When TiRu6Si5 [Cmmm] (-1% uniaxial strain along [010]) is calculated with DFT (PBEsol), the average DOS within approximately ±0.4 eV of the Fermi level is 0.201 states/eV per atom, the energy relative to the unstrained structure is 1.190 meV per atom and the axial stress under uniaxial loading (tensile positive) is -2.972 GPa. We ran r²SCAN+rVV10 on Sn5SiC4 [R3m, rhombohedral] (under an applied pressure of 4 GPa) and found that its computed VBM–CBM gap is 0.00 eV.